DFT results

Formula, Symmetry, Theory, Calculated bandgap [eV]
silver arsenide Ag4As, "I4/m, #87", DFT (r2SCAN), 0.0
scandium selenide Sc5Se4, "I4/m, #87", hybrid DFT (HSE06), 0.0
CGa4N3Ti8, "P-3m1, #164", DFT (r2SCAN), 0.0
lead titanium oxide PbTiO3, "R-3c, #167", hybrid DFT (HSE06), 2.7